Calculated properties

fluorinated monoclinic ZrO2(-111), with 18.0 F per nm², ligand transfer F* + SiCl(CH3)3 → Cl* + SiF(CH3)3, which hands Cl to a top Zr atom (originally bonded to 5 F and 3 O), 1.33 nm² cell by r2SCAN+rVV10 (remark: other bonds change too; the product has a lower form; the starting site has a lower form; the surface is metastable, as it has a lower form) → length of the new Cl-Zr bond in the product 2.60 Å